Calculated properties

| Compound | System | Method | Remark | Result |
|---|---|---|---|---|
| P42/nmc HfO2(001), distorted by relaxation, on Fm-3m HfN(100) | - | r²SCAN+rVV10 | this method missed its lab check | bulk static dielectric constant of the film material along the film normal 16.9; ion-clamped dielectric constant of the film's bulk crystal perpendicular to the film plane 4.48 |
| As in place of Si at the interface of SiO2 on Si(111), abrupt model | 1.95×10¹⁴ per cm² | r²SCAN | an idealized interface; this method failed its lab check | energy change on moving the impurity from bulk silicon to the interface -0.12 eV |
| rhombohedral NaInS2(10-14)/monoclinic CaGa4O7(110) interface | - | r²SCAN+rVV10 with HSE06 band edges | - | valence band discontinuity ΔE_v (positive if higher in NaInS2) 1.38 eV; conduction band discontinuity ΔE_c (positive if higher in NaInS2) -0.30 eV |
| Ag(111)–OsO2(101) (rutile structure) interface | - | r²SCAN+rVV10 | - | work of interfacial separation per unit area 1.32 J m⁻²; min(W_sep, 2γ_metal) 1.32 J m⁻²; wetting angle 86 degrees; interfacial spacing d 2.02 Å |
| TlV on an a-HfO2 substrate | - | r²SCAN with HSE06 band edges | a learned potential made the glass; doubtful | hole injection barrier 3.949 eV |
| hexagonal Ti2GaN(0001)/cubic Li2S(111) interface | - | r²SCAN+rVV10 | this method failed a lab check: work of separation | interface separation energy 1.02 J m⁻² |
| amorphous BeMgO2 on GaN | - | r²SCAN with hybrid band edges | a learned potential made the glass; this method failed a lab check: barrier for electrons | conduction band offset (CBO, BeMgO2 relative to GaN) 2.243 eV |
| a-HfSiO4/Si insulator-semiconductor interface | - | dielectric-dependent PBE0 | a learned potential made the glass; this method failed its lab check | calculated E_g (insulator) 7.560 eV |
| Ni2Si/Ga2AsP(001) | - | r²SCAN | - | areal energy density of the interface 1.46 J m⁻² |
| cubic GaSb(110)/tetragonal CuInTe2(110) interface | - | r²SCAN+rVV10 with dielectric-dependent hybrid r²SCAN band edges | - | valence band discontinuity ΔE_v (positive if higher in GaSb) 0.25 eV |
| YIn/CdTe(001) | - | r²SCAN with HSE06 band edges | this method failed its lab check | electron injection barrier -0.20 eV; hole injection barrier 1.45 eV |
| tetragonal TaO2(100)/rhombohedral PdCoO2(0001) interface | - | r²SCAN+rVV10 | - | interface separation energy 3.09 J m⁻²; shortest interfacial contact distance 2.05 Å; ΔΦ (TaO2 relative to PdCoO2) -0.10 eV |
| Ru(0001)–NaCl(110) (rock salt structure) interface | - | r²SCAN+rVV10 with HSE06 band edges | - | electron injection barrier 2.63 eV |
| interface of Ca0.5Pb0.5HfO3 with PbHf0.25Ti0.75O3, coherently strained to (001)-oriented KNbO3 | - | a dielectric-dependent hybrid with spin–orbit coupling | this method failed a lab check: barrier for electrons | conduction band discontinuity ΔE_c (positive if higher in PbHf0.25Ti0.75O3) -1.906 eV |
| Pt3Sn(111)–GeO2(101) (rutile structure) interface | - | r²SCAN+rVV10 | this method failed a lab check: a work of adhesion's change between two substrates | work of interfacial separation per unit area 1.47 J m⁻²; min(W_sep, 2γ_metal) 1.47 J m⁻²; wetting angle 98 degrees |
| hexagonal Mg(10-11)/tetragonal HfSiO4(100) stack | - | r²SCAN+rVV10 with HSE06 band edges | this method failed a lab check: a barrier's change between two metals on one substrate | electron injection barrier 1.87 eV; hole injection barrier 5.42 eV |